Simulation summary

Compound, System, Method, Remark, Result
α-cristobalite SiO2(101) surface with 4.9 single silanol groups per nm², "band of the Hf-Cl stretch of Cl bonded to Hf (one mode per cell) at the reacting site after the step O-HfCl3* + H2 → O-HfHCl2* + HCl (earlier: HfCl4 binds at O-H and loses Cl as HCl), computational cell 1.6 nm² in area", rev-vdW-DF2, the product may have lower forms, avg. bond length (stretching bonds) 2.325 Å
"Ru(0001), with a quarter layer of O in hcp hollows (2×2)", "band of the symmetric Ru-O stretch of O bonded to Hf and two Ru (one mode per cell) at the reacting site after the step HfCl4 → HfCl3* + Cl*, 1.0 nm² cell", rev-vdW-DF2, the product may have lower forms, avg. bond length (stretching bonds) 2.207 Å
hydroxylated (0001) surface of α-Al2O3 at a bridging OH coverage of 15.3 nm⁻², "band of the O-H stretch of OH bonded to two Al (the lower in wavenumber of 2 such; 3 modes per cell) at the reacting site before the step Ru(dmbd)(CO)3 → Ru(dmbd)(CO)2* + CO (dmbd = 2,3-dimethylbutadiene), computational cell 1.4 nm² in area", r²SCAN+rVV10, -, avg. bond length (stretching bonds) 0.961 Å; Cartesian harmonic force constant k coupling the two atoms along their bond 49.2 eV/Å²
uncovered (110) face of molybdenum, "band of the symmetric C-H stretch of CH3 bonded to Pt (one mode per cell) at the reacting site after the step Pt(MeCp)Me3 → Pt(MeCp)Me2* + Me*, computational cell 1.1 nm² in area", rev-vdW-DF2, "other bonds also changed, which the equation doesn't show; the product may have lower forms", avg. bond length (stretching bonds) 1.103 Å
amorphous InGaZnO4 with 6.9 OH per nm², "band of the symmetric N-C stretch of CH2 bonded to C and N (mixed with the N-Si stretch of SiH2 bonded to N and O; rock of CH3 bonded to C; the lower in wavenumber of 2 such; one mode per cell) at the reacting site before the step O-SiH2(NEt2)* + H2O → O-SiH2(OH)* + HNEt2 (earlier: SiH2(NEt2)2 binds at O-H and loses NEt2 as HNEt2), 1.2 nm² cell", DFT-PBEsol, "one small patch, and a learned potential made the glass", avg. bond length (stretching bonds) 1.470 Å
Si(100)-(2×1):H with one H bonded to each Si of every dimer, "band of the symmetric C-H stretch of CH2 bonded to two C (one mode per cell) at the reacting site after the step Si-H* + Ru(EtCp)(dmpd) → Si-Ru(EtCp)* + Hdmpd (dmpd = 2,4-dimethylpentadienyl), computational cell 1.2 nm² in area", rev-vdW-DF2, the product may have lower forms, avg. bond length (stretching bonds) 1.109 Å
uncovered (111) face of iridium, "band of the symmetric Pt-C stretch of CH3 bonded to Pt (one mode per cell) at the reacting site after the step Pt(MeCp)Me3 → Pt(MeCp)Me2* + Me*, computational cell 1.0 nm² in area", DFT-PBEsol, "other bonds also changed, which the equation doesn't show; the product may have lower forms", avg. bond length (stretching bonds) 2.086 Å
saturated GaN(10-10) with one Ga–NH2 bond per topmost Ga and one N–H bond per topmost N, "band of the antisymmetric N-H stretch of weakly hydrogen-bonded NH2 bonded to Ga (one mode per cell) at the reacting site after the step N-H* + HfCl4 → N-HfCl3* + HCl, computational cell 1.0 nm² in area", DFT-PBEsol, the product may have lower forms, avg. bond length (stretching bonds) 1.027 Å
β-Si3N4(0001) with 6.0 NH2/nm² and 6.0 NH/nm², "band of the symmetric N-H stretch of NH2 bonded to Si (one mode per cell) at the reacting site after the step Ru(chd)(CO)3 → Ru(chd)(CO)2* + CO (chd = 1,3-cyclohexadiene), computational cell 1.5 nm² in area", rev-vdW-DF2, the product may have lower forms, avg. bond length (stretching bonds) 1.024 Å
otherwise H-terminated Ge(110), "band of the antisymmetric Ge-B stretch of BH2 bonded to two Ge (mixed with the motion of the slab's own bonds; one mode per cell) at the reacting site after the step B2H6(g) → BH3* + BH3(g) (at two bonded surface atoms (bare Ge and bare Ge)), computational cell 1.4 nm² in area", rev-vdW-DF2, the product may have lower forms, avg. bond length (stretching bonds) 2.262 Å